rhombohedral cadmium zinc sulfide Cd4ZnS5 (No. 160) / HSE / volume per atom: 24.4 A^3/atom
LiBaBi (P63/mmc), neutral H interstitial, 24-atom cell / GGA-PBEsol / maximum host-atom displacement: 0.790 Å
monoclinic BiSb2GaSe6 (No. 8), 2D slab, 1 layer / DFT-LDA (remark: doubtful) / electron affinity: 5.26 eV
Co2AgAl3 (P4/mmm), (110) surface, 8.0 Å film / HSE / computed VBM–CBM gap: 0.00 eV
PdAu12Ag3 (P4/mmm), neutral Ag vacancy (site 1 of 2), 32-atom cell, from the pure elements / r²SCAN+SOC (remark: doubtful: it includes the strain energy of another functional's geometry) / defect formation energy: 0.67 eV
Zr5RuSb3 (P63/mcm), Si substituting for Sb, 1 in 12 / r²SCAN+SOC / near-Fermi-level density of states (DOS, window half-width ≈ 0.4 eV): 0.644 states/eV per atom
orthorhombic intermetallic WRh2 (No. 62) / SOGGA / near-Fermi-level density of states (DOS, window half-width ≈ 0.4 eV): 0.572 states/eV per atom
(100)-oriented monoclinic LuHOSe surface (No. 11), 5.1 Å film / optPBE-vdW / ionization potential (IP): 5.53 eV